r2SCAN run on 2H-aluminum nitride, nearest-neighbor Ti(Al)–Mg(Al) pair, charge 0, atom: N with 1 Ti at 1.87 Å, 2 Al at 1.88 Å and 1 Mg at 2.07 Å, 1.9 Å from the defect finished: ground-state Bader charge of N = -2.04 e, change in N Bader charge relative to the perfect crystal = 0.36 e